DFT results

| Formula | Case | Functional | Remark | Energy relative to the rock salt phase [meV per formula unit] |
|---|---|---|---|---|
| cubic zinc-blende AlN with 66.7% of the cations substituted by Sc | stress-free, Sc₃₂Al₁₆N₄₈ SQS supercell, one configuration | r2SCAN meta-GGA | not checked against measurements | 285.3 |